Calculated properties

r²SCAN+rVV10//rev-vdW-DF2 run on deposition of solid MoSi2 by MoO2Cl2(g) + Si2Cl6(g) + 6 H2(g) → MoSi2(s) + 8 HCl(g) + 2 H2O(g) (remark: this method missed its lab check, putting depositions too far uphill) finished: ΔE_rxn (electronic) = 3.40 eV, ΔG_rxn (200 °C, each gas at 1 bar) = 2.20 eV, ΔG_rxn (300 °C, each gas at 1 bar) = 1.89 eV, ΔG_rxn (400 °C, each gas at 1 bar) = 1.58 eV
r²SCAN+rVV10 run on amorphous Si3N4 functionalized with NH2 (4.3/nm²) and NH (4.3/nm²), etch step (*N)SiF3 + HCl(g) → *NH + SiClF3(g) (HCl breaking the last Si-N back bond; once the site has reacted with 2 HF), four-coordinate Si site, Si-F = 1.57/1.58/1.59 Å and Si-N = 1.68 Å in the initial state, 1.68 Å bond dissociates, 1.16 nm² periodic cell (remark: not checked against measurements; its edge-sharing tetrahedra may be unusually reactive; one patch of a glass that a learned potential made; one site of one small amorphous model; the reference surface relaxed to a lower form; the surface is metastable, as it has a lower form) finished: E(separated products) − E(separated reactants) = 0.17 eV, energy of the adsorbed products relative to the separated reactants = -0.06 eV
r²SCAN run on Mo3Si (space group Pm-3n), Ru migration by the interstitial mechanism finished: Bader atomic charge of ruthenium in the transition-state configuration = -1.25 e, local magnetic moment on Ru in the transition state = 0 Bohr magnetons, relaxation volume at the saddle point = 25.0 Å³, minimum Ru-Si distance at the transition state = 2.10 Å, minimum Ru-Mo distance at the transition state = 2.25 Å
HSE06 on r²SCAN geometries run on amorphous In-Zn mixed oxide with a molar In-to-Zn ratio of 1:2, H atom (neighbours Zn at 1.60 Å (which has 3 O), In at 1.82 Å (5 O); nearest O at 2.37 and 2.43 Å) at interstitial H (charge -1; as H on metal; nearest metals Zn at 1.6 Å, In at 1.8 Å, Zn at 2.4 Å, Zn at 2.9 Å and Zn at 3.1 Å) (remark: such values missed their lab check, which had only other elements; a learned potential made the glass; usually not the lowest form at this charge) finished: ²H quadrupolar coupling constant (C_Q) = 0.102 MHz, electric-field-gradient (EFG) asymmetry η = 0.11
r²SCAN run on amorphous In-Zn mixed oxide with a molar In-to-Zn ratio of 1:3, O atom (bonded to 2 In and 2 Zn; 3.14 Å from the defect) at an O vacancy (charge 0; the missing O was bonded to 4 Zn; nearest metals Zn at 1.6 Å, Zn at 1.8 Å, Zn at 1.9 Å, Zn at 2.1 Å and Zn at 3.5 Å) (remark: such values missed their lab check; a learned potential made the glass) finished: C_Q (e²qQ/h) of ¹⁷O = 2.82 MHz, electric-field-gradient (EFG) asymmetry η = 0.69
r²SCAN run on V2N (space group No. 162), Mn-for-N substitution, lowest of the nonequivalent sites, elemental-reference or zero-vacancy-energy bounds for the rich limits, equilibrium with other compounds disregarded (remark: not checked against measurements) finished: solution energy of Mn under V-rich conditions, relative to bulk Mn = 2.91 eV, solution energy of Mn under N-rich conditions, relative to bulk Mn = 6.19 eV
rev-vdW-DF2//r²SCAN+rVV10 run on H-covered 2×2 GaN(0001) with adsorbed N adatoms, reaction Ga(CH3)3(g) + H* → Ga(CH3)2* + CH4(g) (exchange with a surface group; the molecule's C atom bonds to the surface group's H atom, and the rest of the molecule stays on the surface) at a surface N adatom, 1.05 nm² slab cell (remark: not checked against measurements) finished: binding energy before reaction (negative if bound) = -0.36 eV
GGA-PBEsol run on Zn,W-codoped polar orthorhombic ZrO2 (Pca2₁) with 6.25% Zn and 6.25% W on the cation sites, σ = 0, Zr28Zn2W2O64 SQS (one configuration), homogeneous P reversal through Pbcm, O anions traversing the metal planes (remark: the same calculation in r2SCAN+rVV10 missed its lab check; real films switch at far lower fields) finished: ideal coercive field from the steepest point of the switching energy profile, forward = 13.6 MV/cm, intrinsic coercive field from max. dE/dP along the path, backward switching = 12.6 MV/cm
HSE run on ZrHfO4 (space group No. 7), C-for-O substitution next to a La-for-Zr substitution, ordered alloy, lowest-energy configuration for each charge state (remark: not checked against measurements) finished: relaxation volume in charge state 0 = 15.7 Å³
HSE06 on r²SCAN geometries run on zinc-doped GaAlAs2 (P-4m2) with [Zn_Al] = 1.4×10²¹ cm⁻³ (12.5% of that sublattice), atomically ordered alloy, neutral dopants on a regular lattice, r2SCAN cell of the dopant-free crystal, SOC off (remark: not checked against measurements) finished: hole–dopant scattering potential (rms matrix element × cell volume) for states 0.78 Å⁻¹ apart and 0.23 eV from the band edge = 80 eV Å³
rev-vdW-DF2 run on few-layer WSe2 (N = 6) with AbA BcB CaC BcB CaC AbA stacking, site order: bottom to top, uppercase = anion (remark: not checked against measurements) finished: vacuum-aligned VBM (upper-side vacuum) = -5.151 eV, E_CBM − E_vac (top side) = -4.120 eV
r²SCAN+rVV10 run on SiO2(101) (α-cristobalite, 4.9 single silanols/nm²), reaction O-H* + Nb(NtBu)(NEt2)3 → O-Nb(NtBu)(NEt2)2* + HNEt2 (first ligand exchange), periodic cell with a 1.63 nm² cross section finished: net change over the step in the simulation cell's out-of-plane dipole (positive outwards, initial surface to final surface, any gas-phase product removed) = 0.71 e Å
DD-PBE0 run on Cl_O defect in a-Ga-Zn-O (Ga/Zn = 1/1), site-averaged (remark: a learned potential made the glass; not checked against measurements) finished: reaction energy ΔE for V_O (charge 0) + ½Cl2 → filled site (charge +1) with EF at the conduction band minimum (negative if favourable) = -1.05 eV, reaction energy ΔE for V_O (charge +2) + ½Cl2 → filled site (charge +1) with EF at the conduction band minimum (negative if favourable) = -3.34 eV
LAK ΔSCF on r²SCAN geometries run on orthorhombic Hf0.5Zr0.5O2 thin film between (111)-oriented TiN electrodes, with 5.6 additional oxygen atoms per square nanometer, Ti atom (bonded to 5 N at 2.04 to 2.15 Å and 1 O at 2.23 Å; bonded to the added O; 2.3 Å into the electrode from the electrode's outer plane that the polarization points towards) at O on N's site (3.5 Å into the electrode from the electrode's outer plane that the polarization points towards) in a stack (remark: atoms' shifts narrowly missed their lab check; one small model of the interface; the oxide has a head-to-head domain wall) finished: ΔEB(Ti 2p) relative to the same atom in the defect-free system = -0.08 eV
r²SCAN+rVV10 run on clean ZrN(100) surface with an adsorbed Zn_2 cluster, prior to any reaction with the substrate (remark: this method missed its lab check; the program warned about an electronic state; the heaped form may be barely stable, or a saddle) finished: energy of the heaped or upright form relative to the flat-lying form = 1.37 eV
RPBE//rev-vdW-DF2 run on CH3CHNCH3_ads → CH3CNCH3_ads + H_ads on aluminum-terminated NiAl(100) (remark: not checked against measurements) finished: surface reaction energy ΔE, each adsorbate in its own cell = -0.17 eV
HSE run on Ge4SeS3 (space group P-1), Rh on Ge's site, an ordered alloy, on the 2i site with 2 S + 1 Se neighbours at a mean 2.48 Å finished: closest rhodium–sulfur distance, charge state +1 = 2.37 Å, distance of the Rh atom from the lattice site, charge +1 = 0.87 Å, closest rhodium–sulfur distance, charge state 0 = 2.36 Å, distance of the Rh atom from the lattice site, charge 0 = 0.85 Å, closest rhodium–sulfur distance, charge state -1 = 2.34 Å, distance of the Rh atom from the lattice site, charge -1 = 0.93 Å
G0W0@ωB97X-D3(BJ)//ωB97X-D3(BJ) run on gaseous Hf(NH2)4, name: tetraamidohafnium (remark: not checked against measurements) finished: electron binding energy of occupied level 7, numbered downward from the highest with degenerate levels taken together = 25.3 eV
optB86b-vdW on r²SCAN geometries run on TiRu (space group No. 221), Au-for-Ti substitution (remark: not checked against measurements; may not be converged with the cell's size) finished: dissolution energy of Au with elemental bulk Au and Ti as reference states = 2.08 eV
r²SCAN run on In2O3 in the amorphous state, 108 O atoms, defect-free quenched configuration #7 (remark: such values missed their lab check; a learned potential made the glass) finished: site-averaged absolute value of C_Q for ¹⁷O (all O sites) = 3.17 MHz, average absolute nuclear quadrupole coupling constant (C_Q) of ¹⁷O for the 44 sites with 3-fold metal coordination = 4.47 MHz, average absolute nuclear quadrupole coupling constant (C_Q) of ¹⁷O for the 64 sites with 4-fold metal coordination = 2.27 MHz
r²SCAN run on Os (space group No. 194), freestanding 3.01-nm-thick (11-20)-oriented thin film, 22-layer slab (remark: magnetic here, unlike the bulk, perhaps spuriously) finished: relaxed interlayer spacing d_1,2 (layers numbered from the top) = 1.244 Å, relaxed interlayer spacing d_2,3 (layers numbered from the top) = 1.377 Å, relaxed interlayer spacing d_3,4 (layers numbered from the top) = 1.375 Å
r²SCAN + T-matrix run on BN (space group F-43m), W on B's site, charge +1, 2 unpaired electrons (remark: not checked against measurements; the defect's scattering is probably a little low; a charged defect's resonance can depend on the cell's size; leaves out scattering by the defect's spin or reorientation) finished: lowest frequency of resonant phonon scattering, identified from phase shifts, sharp or broad = 3.7 THz
ωB97X-D3(BJ) run on the gas-phase oxidative addition Ir(Me-amd)(CO) + SiH2Cl2 → Ir(Me-amd)(SiH2Cl)Cl(CO), Me-amd: N,N'-dimethylacetamidinate finished: first reactant's Hirshfeld charge on iridium = 0.06 e, length of the reacting Si–Cl bond in the second reactant = 2.04 Å, Mayer bond order in reactant 2 of the Si–Cl bond involved in the reaction = 1.18, Hirshfeld charge at the Si center of the second reactant = 0.35 e
r²SCAN ΔSCF on r²SCAN+rVV10 geometries run on (0001) face of SiC (4H polytype) bearing one OH per uppermost Si atom, C atom (bonded to 3 H and Al; one of 3 alike) of intact adsorbed AlMe3, adsorbed at a surface density of 1.02 × 10¹⁴ per cm² (remark: not checked against measurements; an idealized termination) finished: C 1s BE shift from the vapor-phase AlMe3 value for C with bonds to 3 H and Al = -1.86 eV, initial-state contribution to the C 1s core-level shift relative to C bonded to 3 H and Al in gas-phase AlMe3 = -0.72 eV, ΔEFS(C 1s) vs. C(3 H, Al) in AlMe3(g) = -1.14 eV